Computed values

Task: estimate the HSE06 result for cobalt replacing palladium in RhPdGa (I4mm) (1-in-9 replacement).
Answer: density of states within about 0.4 eV of the Fermi energy 0.407 states/eV per atom, spin polarization around the Fermi energy -2.77 %, total magnetic moment per cell 2.248 μ_B and largest on-site spin moment 2.064 μ_B

Task: estimate the HSE06 result for germanium replacing bismuth in Bi6TeO12 (R-3) (Ge doping level: 16.7%).
Answer: a 10.41 Å, unit-cell parameter c 9.259 Å and change in average atomic volume -1.849 %